Computed values

| Compound | Symmetry | System | Functional | Calculated E_g [eV] |
|---|---|---|---|---|
| HfSi8TiV2 | Cm | keeping the HfZr2TiSi8 lattice | r2SCAN meta-GGA | 0.0 |
| CdO2Sn | P4/nmm | keeping the ZnSnO2 lattice | PBE+D3 | 0.0 |